Simulation summary

compound & symmetry & case & theory & remark & result \\
\hline
H2O2 on an initially clean (10-10) surface of AlN & - & coverage 1.08 per nm², intact & RPBE-D3//r2SCAN+rVV10 & not checked against measurements; at best metastable, as a reacted form is lower in r2SCAN+rVV10 & adsorption energy (negative if bound) -1.58 eV \\
α-cristobalite SiO2(101) surface with 4.9 single silanol groups per nm² & - & Hf atom (in Br2HHfS; bonded to S and 2 Br, and to 2 O of the surface) of the adsorbed product of the step O-HfBr3* + H2S → O-HfBr2(SH)* + HBr (earlier: HfBr4 binds at O-H and loses Br as HBr), coverage 0.61 per nm² & HSE06 ΔSCF on r2SCAN+rVV10 geometries & not checked against measurements; the product may have lower forms; less sure for a transition metal in a compound & core-level Hf 4f7/2 binding-energy shift (relative to Hf bonded to 4 Br in gaseous HfBr4) -0.99 eV \\
rhombohedral ZnInGaO4 & R3m & Ga-site Ti, with the pure elements as reservoirs & HSE06 & a hybrid suits this metal reservoir poorly; not checked against measurements & formation energy with Fermi level in mid gap -4.33 eV; most stable charge with Fermi level in mid gap 1 e; formation energy with Fermi level at valence band top (charge +1) -5.85 eV \\
gas-phase bond fission of MoHCl yielding MoH + Cl & - & - & r2SCAN-D4//ωB97X-D3(BJ) & not checked against measurements & bond dissociation energy at 0 K 3.91 eV \\
reaction RhOBr(g) + e⁻ → RhO⁻(g) + Br(g) & - & - & PBE0-D3(BJ)//ωB97X-D3(BJ) & not checked against measurements & thermochemical threshold energy at 0 K 1.50 eV \\
amorphous HfO2 surface at a coverage of 6.7 OH per nm² & - & surface O atom (bonded to Hf, and to Mo of the adsorbate; level with the adsorbate-free surface's top heavy atom) beside the adsorbed product of the step O-H* + MoO2Cl2 → O-MoO2Cl* + HCl, coverage 0.84 per nm² & r2SCAN on r2SCAN+rVV10 geometries & one small patch, and a learned potential made the glass; the product may have lower forms & Bader charge of O (ground state) -1.05 e; Bader charge of O (with the core hole, counting its charge) -0.66 e \\
gaseous B(PH3)⁻ & - & triplet, anion of: (phosphine)boron & ωB97X-D3(BJ) & - & Hirshfeld charge on the B atom -0.75 e; Hirshfeld charge on the phosphine ligand -0.25 e; Hirshfeld spin population on the B atom 1.16; Hirshfeld spin population on the phosphine ligand 0.84 \\
decomposition of surface-bound C2H5 to surface-bound C2H4 and hydrogen adatom on Co(0001) & - & - & rev-vdW-DF2 & not checked against measurements & reaction energy (each species adsorbed separately) -0.35 eV \\
a free-standing (10-10) film of 3 cation layers cut from hexagonal (P-3m1) La2O3 & - & indexed on a 3.9 × 3.9 × 6.1 Å cell, bare & r2SCAN+rVV10 & this method missed its lab check & change from the bulk in the spacing between cation layers 1 and 2 (counted from the surface, mean of both faces) -1.0 % \\
single gas-phase pair of neutral Ti and Xe atoms & - & lowest electronic state found, head-on collision, by centre-of-mass energy & scalar-relativistic LDA & not checked against measurements & distance of closest approach (at 1000 eV) 0.613 Å; distance of closest approach (at 3000 eV) 0.4294 Å \\
SiC & P63mc & 4H polytype, in biaxial tension in (10-10), equal strains in the plane, free along its normal & PBEsol & not checked against measurements; in r2SCAN an instability sets in before the peak & ideal biaxial strength (first peak of the true stress) 45.8 GPa; engineering biaxial strain at the peak stress 18 % \\
a-Al2O3 with a surface OH coverage of 7.2 per nm² & - & reaction O-H* + Ru(EtCp)2 → O-Ru(EtCp)* + EtCpH (Ru(EtCp)2 = bis(ethylcyclopentadienyl)ruthenium), 1.11 nm² cell, gas at 10 Pa & transition-state theory on HSE06-D3(BJ)//r2SCAN+rVV10 & not checked against measurements; one patch of a glass that a learned potential made; the slab has a lower form & Arrhenius activation energy of desorption of the gaseous product (250 °C) 0.80 eV; log10 of the rate constant of desorption of the gaseous product in s⁻¹ (250 °C) 12.5 \\
single gas-phase pair of neutral Zn and Hg atoms & - & lowest electronic state found, relative to the separate atoms & scalar-relativistic Hartree-Fock & not checked against measurements & interaction energy (2.4 Å apart) 1.175 eV; interaction energy (2.6 Å apart) 0.711 eV; interaction energy (2.8 Å apart) 0.451 eV \\
an isolated pair of neutral N and Ti atoms & - & lowest electronic state found, spin-unrestricted & scalar-relativistic r2SCAN & - & net number of unpaired spins (0.8 Å apart) 3; net number of unpaired spins (0.9 Å apart) 1; net number of unpaired spins (1 Å apart) 1; net number of unpaired spins (1.1 Å apart) 1; net number of unpaired spins (1.2 Å apart) 1; net number of unpaired spins (1.3 Å apart) 1 \\
(2×2)-O_hcp/Ru(0001) at θ_O = 0.25 & - & F atom (bonded to C; one of 3 alike) of intact adsorbed CF3COOH, coverage 0.99 per nm² & r2SCAN ΔSCF on r2SCAN+rVV10 geometries & not checked against measurements; a charge-transfer final state, so the main line may lie higher & core-level F 1s binding-energy shift (relative to F bonded to C in gaseous CF3COOH, after adding the adsorbate-free surface's work function) -1.30 eV; final-state (screening) part of the F 1s shift (relative to F bonded to C in gaseous CF3COOH, after adding the adsorbate-free surface's work function) -1.56 eV \\
bixbyite In2O3 & - & O-site Se, with the pure elements as reservoirs & HSE06 & not checked against measurements & formation energy with Fermi level in mid gap 3.39 eV; most stable charge with Fermi level in mid gap 2 e; formation energy with Fermi level at valence band top (charge +4) -1.47 eV; formation energy with Fermi level at valence band top (charge +2) 0.79 eV; formation energy with Fermi level at valence band top (charge 0) 4.14 eV \\
the reaction Al(N(CH3)3)* → Al* + N(CH3)3* on Cu(111) & - & - & rev-vdW-DF2 & - & Al-N distance in the transition state (breaking bond) 3.37 Å; magnitude of the transition state's imaginary frequency (rigid slab) 55 cm-1; net Bader charge on the adsorbate in the transition state 0.81 e; zero-point correction to the forward barrier -0.07 eV \\
bare W(110) & - & inhibitor layer of 2,2,6,6-tetramethyl-3,5-heptanedione (enol) (bound by Hthd → C11H19O2* + ½ H2), 1.48 nm² cell & r2SCAN+rVV10 & this method missed its lab check on layers' densities and losses; this form may be reached only by further steps & saturation coverage (until sites run out or further molecules gain over 2.0 eV less than the first) 1.3 molecules per nm² \\
m-ZrO2 (011) slab in vacuum (P21/c, 12 cation layers) & - & bare & LDA on r2SCAN+rVV10 geometries & not checked against measurements & surface energy (mean of both faces) 1.7 J/m2; energy relative to the bulk monoclinic (P21/c) phase 333.6 meV per cation; magnitude of the difference between its faces' vacuum levels 0.00 eV \\
single gas-phase pair of neutral Cr and Ag atoms & - & lowest electronic state found, head-on collision, by centre-of-mass energy & scalar-relativistic LDA & not checked against measurements & distance of closest approach (at 1 eV) 1.857 Å; distance of closest approach (at 3 eV) 1.748 Å; distance of closest approach (at 10 eV) 1.550 Å; distance of closest approach (at 30 eV) 1.323 Å; distance of closest approach (at 100 eV) 1.047 Å; distance of closest approach (at 300 eV) 0.816 Å \\
amorphous TiO2 with 4.1 OH per nm² & - & reaction Ti(NMe2)4 → Ti(NMe2)3* + NMe2* (Ti(NMe2)4 = tetrakis(dimethylamido)titanium), 1.46 nm² cell & r2SCAN+rVV10 & not checked against measurements; one patch of a glass that a learned potential made & reaction energy (from the separated reactants to the adsorbed products, with the surface annealed) -1.90 eV \\
the gas-phase dissociative electron attachment e⁻ + In(SiCl3)Cl2 → InCl2⁻ + SiCl3 & - & - & ωB97M-V//ωB97X-D3(BJ) & not checked against measurements & thermochemical threshold energy at 0 K -0.73 eV \\
rutile SnO2 & P4_2/mnm & H–vacancy complex (H_i–V_Sn), charge -3, C1 but nearly Cs symmetry, local vibrational mode: the 3rd highest of 3 found about its light atoms, mostly of atoms other than the defect's H, in a phonon gap & RPBE at r2SCAN's lattice & its lab check passed, but had no case like this; further local modes may be missing & harmonic wavenumber 415 cm-1 \\
single gas-phase pair of neutral Pd and Te atoms & - & lowest electronic state found, relative to the separate atoms & scalar-relativistic Hartree-Fock & not checked against measurements & interaction energy (1.4 Å apart) 46.97 eV; interaction energy (1.5 Å apart) 29.93 eV; interaction energy (1.6 Å apart) 18.78 eV; interaction energy (1.8 Å apart) 6.847 eV; interaction energy (2 Å apart) 1.908 eV; interaction energy (2.2 Å apart) 0.045 eV \\
gaseous GaCl3(OMe2)⁻ & - & doublet, in loosely held pieces, anion of: trichloro(dimethyl ether)gallium & ωB97X-D3(BJ) & - & shortest Ga-Cl distance 2.252 Å; Ga-O distance 5.048 Å \\
tetragonal (P42/nmc) ZrO2 with Y on 12.5% of the cation sites and compensating vacancies on 3.12% of the O sites, with the dopants clustered on neighbouring sites & - & stress-free, Zr28Y4O62 cell & PBEsol & the same calculation in r2SCAN+rVV10 missed its lab check & mean static permittivity (at fixed strain) 47.0; lowest principal static permittivity (at fixed strain) 22.8; middle principal static permittivity (at fixed strain) 58.3; highest principal static permittivity (at fixed strain) 60.0 \\
cleavage of the In–N bond by aqueous F⁻ in the In(OH)F(H2O)-NHIn(OH)2(H2O) cluster model of InN & - & 3 further explicit waters, etchant at 1 mol/L, a path on which the metal first binds the new group & r2SCAN-D4/SMD//B3LYP-D4 & this method missed its lab check; includes the metal's uptake of water; the metal may hold too few waters; forms with a further bridge, which can be much lower, were left out & Gibbs energy of the reactant complex relative to the separated reactants (25 °C) -25.0 kJ/mol; Gibbs energy of the first transition state relative to the separated reactants (In-F forms, 25 °C) 0.4 kJ/mol; Gibbs energy of the intermediate relative to the separated reactants (with the bond whole and a new group other than water on the metal, 25 °C) -38.4 kJ/mol; Gibbs energy of the second transition state relative to the separated reactants (In-N breaks, 25 °C) 23.2 kJ/mol; Gibbs energy of the product complex relative to the separated reactants (25 °C) -37.3 kJ/mol \\
cubic CoAl & Pm-3m & unsupported (110) film with a thickness of 0.8 nm, made, 4 atomic layers, with 8.9 N atoms/nm² adsorbed in an ordered layer on the top face, 300 K, current along [1-10] & PBEsol & not checked against measurements; the adsorbed layer is unstable against desorbing as molecules & ballistic conductance per width (Fermi level shifted by -0.2 eV) 4.53 G₀/nm; ballistic conductance per width (Fermi level shifted by -0.1 eV) 3.49 G₀/nm; ballistic conductance per width (Fermi level shifted by +0.1 eV) 5.10 G₀/nm; ballistic conductance per width (Fermi level shifted by +0.2 eV) 4.74 G₀/nm \\
zinc-blende GaP & F-43m & Sn on P's site & DD-RSH-CAM & this method missed its lab check on levels & emission width at 300 K (electron capture at charge 0) 0.31 eV \\
gaseous Ge(vinyl)⁻ & - & triplet, anion of: vinylgermanium & ωB97M-V//ωB97X-D3(BJ) & the singlet is spin-contaminated, so the true gap is probably about twice this & electronic energy of the singlet relative to the triplet 0.20 eV \\
LaF3 surface with (0001) orientation & - & reaction La(CH3)* + 2 F* → La vacancy + LaF2(CH3)(g) at a top La atom (originally bonded to 9 F), 1.33 nm² cell & RPBE//r2SCAN+rVV10 & not checked against measurements & desorption energy of the etch product 2.75 eV \\
hexagonal ZrPtAl & P-62m & - & r²SCAN & - & lattice constant a 6.799 Å; lattice constant c 3.987 Å \\